First-principles data

## NbMoSi [Pnma]
HSE results
near-Fermi-level density of states (DOS, window half-width ≈ 0.4 eV): 0.550 states/eV per atom

## Sc3AgZn8 [No. 156]
HSE results
near-Fermi-level density of states (DOS, window half-width ≈ 0.4 eV): 0.422 states/eV per atom

## Nb4TaAlMo2 [No. 123]
GGA-PBEsol results
near-Fermi-level density of states (DOS, window half-width ≈ 0.4 eV): 0.794 states/eV per atom

## Ag2GaSnSe4 [I-4], neutral Ag vacancy (site 2 of 2), 40-atom cell
optB88-vdW results
near-Fermi-level density of states (DOS, window half-width ≈ 0.4 eV): 0.212 states/eV per atom

## Ti7Al [No. 225], Ga_Al, 1 in 4
rev-vdW-DF2 results
near-Fermi-level density of states (DOS, window half-width ≈ 0.4 eV): 1.525 states/eV per atom

## V3Cr5 [Im-3m]
rVV10 results
near-Fermi-level density of states (DOS, window half-width ≈ 0.4 eV): 0.798 states/eV per atom

## LaIr2Ga2 [P4/nmm], neutral Ir-on-La antisite, 30-atom cell
optPBE-vdW results
near-Fermi-level density of states (DOS, window half-width ≈ 0.4 eV): 0.541 states/eV per atom

## Ir2ZnGa [No. 225]
mBEEF results
remark: doubtful
near-Fermi-level density of states (DOS, window half-width ≈ 0.4 eV): 0.316 states/eV per atom

## GeSi8C [No. 8]
GGA-PBEsol results
near-Fermi-level density of states (DOS, window half-width ≈ 0.4 eV): 0.095 states/eV per atom

## Pb8Bi4I3Br [No. 166]
GGA-PBEsol results
near-Fermi-level density of states (DOS, window half-width ≈ 0.4 eV): 0.090 states/eV per atom
Pb2BiI–Pb2BiBr mixing energy (R-3m endmembers as reference): 3.278 meV/atom

## Ti5V3Al2N6 [No. 156]
vdW-DF results
near-Fermi-level density of states (DOS, window half-width ≈ 0.4 eV): 0.542 states/eV per atom

## CaYS2 [No. 194], Sr_Ca, 1 in 8
r²SCAN results
near-Fermi-level density of states (DOS, window half-width ≈ 0.4 eV): 0.341 states/eV per atom

## MgScAu2Si2 [No. 187]
r²SCAN results
near-Fermi-level density of states (DOS, window half-width ≈ 0.4 eV): 0.296 states/eV per atom

## Ti4PdAu [No. 123]
HSE results
near-Fermi-level density of states (DOS, window half-width ≈ 0.4 eV): 0.460 states/eV per atom

## Ti4Au4Al3In [No. 44]
GGA-PBEsol results
remark: doubtful: the average over energy may be far from the value at the Fermi level itself, and can even change the other way
near-Fermi-level density of states (DOS, window half-width ≈ 0.4 eV): 0.855 states/eV per atom

## HfZn8 [No. 139]
r2SCAN+SOC results
near-Fermi-level density of states (DOS, window half-width ≈ 0.4 eV): 0.335 states/eV per atom

## alpha-Ta2C, Ce_Ta, 1 in 18
HSE results
near-Fermi-level density of states (DOS, window half-width ≈ 0.4 eV): 0.254 states/eV per atom

## HfAuAl [No. 187]
r²SCAN results
remark: doubtful
near-Fermi-level density of states (DOS, window half-width ≈ 0.4 eV): 0.451 states/eV per atom

## ZrPd2Si2 [No. 36]
r²SCAN results
near-Fermi-level density of states (DOS, window half-width ≈ 0.4 eV): 0.381 states/eV per atom

## La2Pd6B [No. 166], Al_B, 1 in 4
r2SCAN+D3(BJ) results
near-Fermi-level density of states (DOS, window half-width ≈ 0.4 eV): 0.314 states/eV per atom

## Co2GaGe2 [No. 164]
r²SCAN results
near-Fermi-level density of states (DOS, window half-width ≈ 0.4 eV): 0.388 states/eV per atom

## ScRh2Si [I4/mmm], neutral Sc vacancy, 32-atom cell
HSE results
near-Fermi-level density of states (DOS, window half-width ≈ 0.4 eV): 0.248 states/eV per atom

## HfTaSe [No. 129]
HSE06+D3(BJ) results
near-Fermi-level density of states (DOS, window half-width ≈ 0.4 eV): 0.387 states/eV per atom

## Rh2ZnGe [No. 225]
GGA-PBEsol results
near-Fermi-level density of states (DOS, window half-width ≈ 0.4 eV): 0.490 states/eV per atom